DFT (PBE) gives Fe2Co2SbAs (No. 216) a total magnetic moment per atom of 1.27 μ_B/atom. revPBE predicts that RuCo (No. 166) has a total magnetic moment per atom of 0.00 μ_B/atom. DFT (PBEsol) gives Hf3VO8 (No. 12) a total magnetic moment per atom of 0.08 μ_B/atom. r²SCAN+rVV10 gives CuZn2O3 (No. 8) a total magnetic moment per atom of 0.17 μ_B/atom. DFT-LDA gives TiVP2 (Imm2) (+2.4% biaxial strain in the (010) plane, other dimensions held) (remark: doubtful: the smearing may have much effect on the result) a total magnetic moment per atom of 0.00 μ_B/atom. PBE+U gives CoSeO3F (P21/c) a total magnetic moment per atom of 0.00 μ_B/atom. DFT (PBEsol) predicts that CoPtNi2 (P4mm) has a total magnetic moment per atom of 0.86 μ_B/atom. r2SCAN meta-GGA gives Ca2NiB2O6 (No. 14) a total magnetic moment per atom of 0.18 μ_B/atom. r2SCAN meta-GGA predicts that κ-Fe3AlC (No. 221) has a total magnetic moment per atom of 1.02 μ_B/atom. r2SCAN meta-GGA gives VNbO4 (P-4m2) a total magnetic moment per atom of 0.33 μ_B/atom. PBE+U predicts that Mn4CdO8 (No. 166) has a total magnetic moment per atom of 1.08 μ_B/atom. HSE06 hybrid DFT predicts that HfVSe4 (No. 65) (uniaxial strain ∥ [100]: +3%, transverse dimensions constant) has a total magnetic moment per atom of 0.20 μ_B/atom.